orthorhombic Sr2PtCuIn4 (space group Amm2) / DFT-r2SCAN / interband part of Im ε(ω) at a photon energy of 0.5 eV 46 / interband part of Im ε(ω) at a photon energy of 0.75 eV 39 / interband part of Im ε(ω) at a photon energy of 1 eV 31 / interband part of Im ε(ω) at a photon energy of 1.25 eV 27 / interband part of Im ε(ω) at a photon energy of 1.5 eV 20 / interband part of Im ε(ω) at a photon energy of 2 eV 16
orthorhombic Sc3P (space group Pnma) / DFT-r2SCAN / interband part of Im ε(ω) at a photon energy of 3 eV 6.8 / interband part of Im ε(ω) at a photon energy of 5 eV 8.6
orthorhombic AlGe (space group Cmc21) / DFT-r2SCAN / interband part of Im ε(ω) at a photon energy of 0.5 eV 6.9 / interband part of Im ε(ω) at a photon energy of 0.75 eV 3.9 / interband part of Im ε(ω) at a photon energy of 1 eV 2.8 / interband part of Im ε(ω) at a photon energy of 1.25 eV 1.7 / interband part of Im ε(ω) at a photon energy of 1.5 eV 3.9 / interband part of Im ε(ω) at a photon energy of 2 eV 9.0
orthorhombic CaIrIn2Ga2 (space group Pmma) / DFT-r2SCAN / interband part of Im ε(ω) at a photon energy of 3 eV 17 / interband part of Im ε(ω) at a photon energy of 5 eV 7.8